1. melt-quenched amorphous InGaZnO4 (quench rate 270 K/ps), In atom (bonded to 5 O; to 6 O without the defect; 2.64 Å from the defect) at an O vacancy (charge +2; the missing O was bonded to 2 In and 1 Zn; nearest metals Zn at 2.0 Å, In at 2.0 Å, In at 2.6 Å, Ga at 3.1 Å and Ga at 3.2 Å): LAK on r2SCAN geometries (remark: such values missed their lab check, which had only other elements; a learned potential made the glass) ¹¹⁵In C_Q 173 MHz